DFT results

Crystal & Space group & Functional & V/N [Å^3/atom] \\
\hline
BaSrZrTaO6 & F-43m & r2SCAN+D3(BJ)-ATM & 13.9 \\
ZrSnPtS6 & Cm & r2SCAN+rVV10 & 21.5 \\